We ran ωB97M-V/SMD//B3LYP-D4 on the first transition state in the aqueous cleavage of the Si-Si bond of Si(SiH3)F2-SiH3 (a cluster model of silicon) by HF (6 further explicit waters, etchant at 1 mol/L, associative path; at this point: Si-F forms) and found that its Si-Si Wiberg bond order (bond to the leaving group) is 0.94, its IAO charge on the central Si atom is 1.16 e, its charge of the departing Si atom in the intrinsic atomic orbital basis is 0.35 e and its WBI of the forming Si–F bond is 0.14.
We ran ωB97M-V/SMD//B3LYP-D4 on the second intermediate in the aqueous oxidation of the Si-Si bond of SiH(OH)-Si on an edge of a ten-atom cage cut from silicon and capped with H, as on a (100) face (a cluster model of silicon) by H2O2 (3 further explicit waters, etchant at 1 mol/L, multistep oxidation; at this point: adduct) and found that its Si-Si Wiberg bond order (bond to the leaving group) is 0.76, its IAO charge on the central Si atom is 0.86 e and its charge of the departing Si atom in the intrinsic atomic orbital basis is -0.05 e.
We ran ωB97M-V/SMD//B3LYP-D4 on the intermediate in the aqueous oxidation of the Si-Si bond of SiH2(SiH3)-SiH3 (a cluster model of silicon) by H2O2 with F⁻ (3 further explicit waters, etchant at 1 mol/L, its parts already together, multistep oxidation; at this point: with the bond whole) and found that its Si-Si Wiberg bond order (bond to the leaving group) is 0.94, its IAO charge on the central Si atom is 0.15 e and its charge of the departing Si atom in the intrinsic atomic orbital basis is 0.52 e.
We ran ωB97M-V/SMD//B3LYP-D4 on the first transition state in the aqueous oxidation of the Si-Si bond of Si(SiH3)(NH2)(OH)-SiH3 (a cluster model of silicon with nitrogen) by peracetic acid (3 further explicit waters, etchant at 1 mol/L, multistep oxidation; at this point: Si-O forms) and found that its Si-Si Wiberg bond order (bond to the leaving group) is 0.93, its IAO charge on the central Si atom is 1.01 e, its charge of the departing Si atom in the intrinsic atomic orbital basis is 0.34 e and its WBI of the forming Si–O bond is 0.17.
We ran ωB97M-V/SMD//B3LYP-D4 on the first transition state in the aqueous cleavage of the Si-Si bond of Si(SiH3)(OH)2-SiH3 (a cluster model of silicon) by water (helped by HF) (3 further explicit waters, etchant at 1 mol/L, direct path with no adduct; at this point: Si-O forms, Si-Si breaks and H transfer) and found that its Si-Si Wiberg bond order (bond to the leaving group) is 0.27, its IAO charge on the central Si atom is 1.43 e, its charge of the departing Si atom in the intrinsic atomic orbital basis is -0.21 e and its WBI of the forming Si–O bond is 0.63.
We ran ωB97M-V/SMD//B3LYP-D4 on the first transition state in the aqueous oxidation of the Si-Si bond of Si(GeH3)2(OH)-SiH3 (a cluster model of SiGe) by H2O2 (3 further explicit waters, etchant at 1 mol/L, multistep oxidation; at this point: Si-O forms and H transfer) and found that its Si-Si Wiberg bond order (bond to the leaving group) is 0.94, its IAO charge on the central Si atom is 0.71 e, its charge of the departing Si atom in the intrinsic atomic orbital basis is 0.35 e and its WBI of the forming Si–O bond is 0.32.
We ran ωB97M-V/SMD//B3LYP-D4 on the second transition state in the aqueous oxidation of the Si-Si bond of Si(SiH3)F2-SiH3 (a cluster model of silicon) by Cl2 (3 further explicit waters, etchant at 1 mol/L, multistep oxidation; at this point: Si-Cl forms, Si-Si breaks and Cl-Cl breaks) and found that its Si-Si Wiberg bond order (bond to the leaving group) is 0.83, its IAO charge on the central Si atom is 1.19 e and its charge of the departing Si atom in the intrinsic atomic orbital basis is 0.26 e.
We ran ωB97M-V/SMD//B3LYP-D4 on the intermediate in the aqueous oxidation of the Si-Si bond of SiH(OH)-Si on an edge of a ten-atom cage cut from silicon and capped with H, as on a (100) face (a cluster model of silicon) by peracetic acid (3 further explicit waters, etchant at 1 mol/L, multistep oxidation; at this point: adduct) and found that its Si-Si Wiberg bond order (bond to the leaving group) is 0.95, its IAO charge on the central Si atom is 0.64 e and its charge of the departing Si atom in the intrinsic atomic orbital basis is 0.03 e.
We ran ωB97M-V/SMD//B3LYP-D4 on the third transition state in the aqueous oxidation of the Si-Si bond of SiH(SiH3)F-SiH3 (a cluster model of silicon) by HO2⁻ (3 further explicit waters, etchant at 1 mol/L, multistep oxidation; at this point: Si-O forms and Si-O breaks) and found that its Si-Si Wiberg bond order (bond to the leaving group) is 0.94, its IAO charge on the central Si atom is 0.68 e, its charge of the departing Si atom in the intrinsic atomic orbital basis is 0.48 e and its WBI of the forming Si–O bond is 0.07.
When the first transition state in the aqueous cleavage of the Si-Si bond of SiH2(OH)-Si(GeH3)3 (a cluster model of SiGe) by OH⁻ (3 further explicit waters, etchant at 1 mol/L, associative path; at this point: Si-O forms) is calculated with ωB97M-V/SMD//B3LYP-D4, the Si-Si Wiberg bond order (bond to the leaving group) is 0.93, the IAO charge on the central Si atom is 0.91 e, the charge of the departing Si atom in the intrinsic atomic orbital basis is -0.08 e and the WBI of the forming Si–O bond is 0.13.
We ran ωB97M-V/SMD//B3LYP-D4 on the first transition state in the aqueous cleavage of the Si-Si bond of Si(SiH3)F2-SiH3 (a cluster model of silicon) by water (helped by HF) (3 further explicit waters, etchant at 1 mol/L, associative path; at this point: Si-O forms and H transfer) and found that its Si-Si Wiberg bond order (bond to the leaving group) is 0.93, its IAO charge on the central Si atom is 1.15 e, its charge of the departing Si atom in the intrinsic atomic orbital basis is 0.33 e and its WBI of the forming Si–O bond is 0.30.
We ran ωB97M-V/SMD//B3LYP-D4 on the intermediate in the aqueous oxidation of the Si-Si bond of Si(SiH3)(OH)2-SiH3 (a cluster model of silicon) by peracetic acid (3 further explicit waters, etchant at 1 mol/L, multistep oxidation; at this point: adduct) and found that its Si-Si Wiberg bond order (bond to the leaving group) is 0.90, its IAO charge on the central Si atom is 1.04 e and its charge of the departing Si atom in the intrinsic atomic orbital basis is 0.34 e.